First-principles data

We ran transition-state theory on r²SCAN+rVV10 on one CO2 molecule in amorphous GeS2 (at one cell's bottleneck, centred 2.53 Å from the nearest atom of the undisturbed glass, closest contact O to S 2.82 Å) (remark: not checked against measurements; a learned potential made the glass; may hold only below about 10^5 Pa; uncertain by an order of magnitude or more; a real film may be far more permeable) and found that its log_10 of the 25 °C dilute-gas permeability through that cell, expressed in mol s⁻¹ m⁻¹ Pa⁻¹ is -20.8.